LaY8Mn7O24 (space group P-1, #2) / r2SCAN+U / shear modulus μ: 57 GPa / tensile modulus: 152 GPa
KTh2(AsO4)3 (space group C2/c, #15) / DFT-r2SCAN / shear modulus μ: 42 GPa / tensile modulus: 107 GPa
Hf2O3Te (space group Pca21, #29) / r2SCAN+rVV10 / shear modulus μ: 51 GPa / tensile modulus: 125 GPa
Sc12Co6Sn (space group Im-3, #204) / DFT-r2SCAN / shear modulus μ: 44 GPa / tensile modulus: 112 GPa
Nb5N6 (space group C2/m, #12) / DFT-r2SCAN / shear modulus μ: 133 GPa / tensile modulus: 346 GPa
Pt12AlSn11Te12 (space group P1, #1) / r2SCAN+rVV10 / shear modulus μ: 54 GPa / tensile modulus: 140 GPa
BiSb3S6 (space group P21/m, #11) / r2SCAN+rVV10 / shear modulus μ: 12 GPa / tensile modulus: 31 GPa
Ta3In2C2 (space group P-3m1) / DFT-r2SCAN / shear modulus μ: 98 GPa / tensile modulus: 247 GPa
LiNi3O6 (space group C2/m, #12) / DFT-r2SCAN / shear modulus μ: 49 GPa / tensile modulus: 122 GPa
CrW2N3 (space group Cmcm, #63) / DFT-r2SCAN / shear modulus μ: 135 GPa / tensile modulus: 353 GPa
Sc3GeN2 (space group P63/mmc, #194) / DFT-r2SCAN / shear modulus μ: 109 GPa / tensile modulus: 263 GPa
Ag3VSe4 (space group P-43m) / r2SCAN+rVV10 / shear modulus μ: 8 GPa / tensile modulus: 21 GPa
AgMgAsS3 (space group P213, #198) / DFT-r2SCAN / shear modulus μ: 12 GPa / tensile modulus: 32 GPa
Be3BN3 (space group P63mc) / DFT-r2SCAN / shear modulus μ: 212 GPa / tensile modulus: 497 GPa
AgO (space group P21/c) / DFT-r2SCAN / shear modulus μ: 20 GPa / tensile modulus: 55 GPa
TiSiSe (space group P4/nmm, #129) / DFT-PBEsol / shear modulus μ: 86 GPa / tensile modulus: 210 GPa
actinium nitride (space group Fm-3m, #225) / r2SCAN+rVV10 / shear modulus μ: 63 GPa / tensile modulus: 160 GPa
Li6Ir7Te14 (space group P-3m1) / r2SCAN+D4 / shear modulus μ: 39 GPa / tensile modulus: 95 GPa
Hf4Zr2N5 (space group C2/m, #12) / DFT-r2SCAN / shear modulus μ: 132 GPa / tensile modulus: 335 GPa
ThCoGe2 (space group Cmcm) / DFT-r2SCAN / shear modulus μ: 61 GPa / tensile modulus: 158 GPa
B7AsO12 (space group P31, #144) / DFT-r2SCAN / shear modulus μ: 38 GPa / tensile modulus: 88 GPa
Ba2Mg2Zn2B3As4N3 (space group P-1, #2) / DFT-r2SCAN / shear modulus μ: 37 GPa / tensile modulus: 90 GPa
Ba2CaO3 (space group P-3m1, #164) / DFT-r2SCAN / shear modulus μ: 42 GPa / tensile modulus: 108 GPa
LaPd3S4 (space group Pm-3n, #223) / DFT (LDA) / shear modulus μ: 39 GPa / tensile modulus: 105 GPa